First-principles data

CuZr$_{4}$Se$_{4}$S$_{4}$ in F$\bar{4}$3m by DFT-r2SCAN -> formation energy -1.53 eV per atom
Tc$_{2}$CoRu in Cmcm by DFT-r2SCAN -> formation energy -0.01 eV per atom
columbite-type nickel(II) niobate by r2SCAN+U -> formation energy -2.65 eV per atom
Sc$_{3}$In$_{2}$N$_{2}$ in P$\bar{3}$m1 by DFT-r2SCAN -> formation energy -1.35 eV per atom
TiRu$_{2}$OsAl$_{2}$ in Pmma by DFT-r2SCAN -> formation energy -0.74 eV per atom
MgGa$_{2}$SnP$_{4}$ in I$\bar{4}$ by DFT-r2SCAN -> formation energy -0.45 eV per atom
TiTaNbC3 in Imm2 by DFT-r2SCAN -> formation energy -0.82 eV per atom
LaYPd$_{5}$Si$_{2}$ in P4/mmm by DFT-r2SCAN -> formation energy -0.95 eV per atom
Hf$_{7}$Sn$_{2}$N$_{6}$ in P$\bar{6}$m2 by DFT-r2SCAN -> formation energy -1.52 eV per atom
ThCuPO in P4/nmm by DFT-r2SCAN -> formation energy -2.19 eV per atom
rorisite (calcium chloride fluoride) in P4/nmm by DFT-r2SCAN -> formation energy -3.52 eV per atom
Bi$_{2}$O$_{2}$(SO$_{4}$) in C2/c by DFT-r2SCAN -> formation energy -1.48 eV per atom